DFT results

r2SCAN with half a core hole predicts that an O atom (of a hydroxyl; neighbours Ga at 2.07 Å (which has 5 O), In at 2.23 Å (6 O), In at 2.25 Å (5 O); H at 0.978 Å; 0.98 Å from the defect) at interstitial H (charge +1; as a hydroxyl; nearest metals Ga at 2.5 Å, In at 2.7 Å, Zn at 2.7 Å, In at 2.9 Å and Ga at 2.9 Å) in non-crystalline In–Ga–Zn oxide with [In]:[Ga]:[Zn] = 1:2:1 (1 eV broadening, energy scale calibrated to ZnO's measured peak) (remark: such values missed their lab check; a learned potential made the glass) has an onset of the O K-edge absorption (where the cross-section reaches 0.25 Mb) of 533.60 eV, a centroid of the O K-edge absorption (over 528 to 548 eV) of 540.42 eV, a peak energy of the O K-edge absorption (1st of 3 peaks) of 538.8 eV, a peak energy of the O K-edge absorption (2nd of 3 peaks) of 541.8 eV and a peak energy of the O K-edge absorption (3rd of 3 peaks) of 545.6 eV. ωB97M-V//PBE0-D3(BJ) gives the gas-phase reaction Mg(tBu)Cl → MgCl + tBu (remark: not checked against measurements) a bond dissociation enthalpy at 298 K of 207.0 kJ/mol, a Gibbs energy of reaction at 298 K and 1 bar of 156 kJ/mol, a Gibbs energy of reaction at 500 K and 1 bar of 120 kJ/mol and a Gibbs energy of reaction at 700 K and 1 bar of 84 kJ/mol. transition-state theory on r2SCAN+rVV10 gives tetrakis(tert-butoxo)hafnium adsorbed on amorphous MoO₃ with an OH density of 4.1 nm⁻², as a model of native Mo oxide (1.46 nm² cell) (remark: not checked against measurements; one patch of a glass that a learned potential made) a Arrhenius activation energy of molecular desorption (250 °C) of 1.34 eV, a log10 of the prefactor of molecular desorption in s⁻¹ (250 °C) of 23.1, a log10 of the rate constant of molecular desorption in s⁻¹ (150 °C) of 7.1, a log10 of the rate constant of molecular desorption in s⁻¹ (250 °C) of 10.1 and a log10 of the rate constant of molecular desorption in s⁻¹ (350 °C) of 12.2. rev-vdW-DF2 predicts that the Mo_6 cluster on a 1T-HfS₂ monolayer (lowest form found, unreacted with the surface) (remark: the same calculation in r2SCAN+rVV10 missed its lab check; rests on an intact structure that is metastable against reacting with the surface) has a binding energy per atom against isolated adatoms (positive if bound) of 0.49 eV, an energy to detach one atom as an isolated adatom of 0.94 eV, an energy per atom relative to the bulk metal of 2.18 eV, a binding energy per atom against free atoms (positive if bound) of 4.58 eV, an energy to split into adsorbed clusters of 4 and 2 atoms of 1.84 eV and an energy to split into adsorbed clusters of 3 and 3 atoms of 2.63 eV. HSE06 gives H at an interstitial site in amorphous In-Ga-Zn oxide (In:Ga:Zn = 3:1:1 at. ratio) (remark: a learned potential made the glass; not checked against measurements) a standard deviation over sites of the lowest single-hop barrier (charge +1, the proton moves to another O) of 0.23 eV. HSE06 on r2SCAN geometries gives an O atom (bonded to 3 In and 1 Ga; to 2 In and 1 Ga without the defect; 3.19 Å from the defect) at an O vacancy (charge +2; the missing O was bonded to 1 In, 1 Ga and 1 Zn; nearest metals Zn at 2.4 Å, Ga at 2.7 Å, In at 2.8 Å, Zn at 3.2 Å and Zn at 3.3 Å) in non-crystalline In–Ga–Zn oxide with [In]:[Ga]:[Zn] = 5:1:6 (remark: such values missed their lab check; a learned potential made the glass) a quadrupole coupling C_Q of ¹⁷O of 4.61 MHz. LC-ωPBE-D3(BJ)/SMD//B3LYP-D4 predicts that F⁻-mediated Si–N bond scission in aqueous solution at a SiH-NH vertex of the Si₄(NH)₆ cage (silicon nitride cluster model, H on the other vertices) (3 further explicit waters, etchant at 1 mol/L, associative path) (remark: this method missed its lab check; ωB97M-V's Si-N barriers are far below those from measured etch rates) has a Gibbs energy barrier at 25 °C (largest rise from the reactants or any minimum reached first) of 53.7 kJ/mol and a log10 of the Eyring rate per bond in s⁻¹ (25 °C, 1 mol/L of etchant) of 3.4. r2SCAN predicts that an In atom (bonded to 6 O; 3.74 Å from the defect) at an O vacancy (charge 0; the missing O was bonded to 1 In and 3 Zn; nearest metals Zn at 1.5 Å, Zn at 1.7 Å, Zn at 1.7 Å, Zn at 2.7 Å and In at 3.0 Å) in amorphous InZnO_x (In/Zn = 1/1) (remark: such values missed their lab check, which had only other elements; a learned potential made the glass; it may ionize in a larger cell; includes a lasting rearrangement of the glass) has a quadrupole coupling C_Q of ¹¹⁵In of -140 MHz and a field-gradient asymmetry η of 0.85.